Calculated properties

Calculations on the band of the C-C stretch of CH3 bonded to C (mixed with the N-C stretch of CH3 bonded to N; the higher in wavenumber of 2 such; 2 modes per cell) at the reacting site after the step N-H* + Hf(NEtMe)4 → N-Hf(NEtMe)3* + HNEtMe on α-cristobalite SiO2(101) with 4.9 NH2 per nm² (1.6 nm² cell) with rev-vdW-DF2 (remark: such values missed their lab check in r2SCAN+rVV10; one of several forms of this termination; the product may have lower forms) yield a harmonic wavenumber (intensity-weighted mean) of 999 cm-1.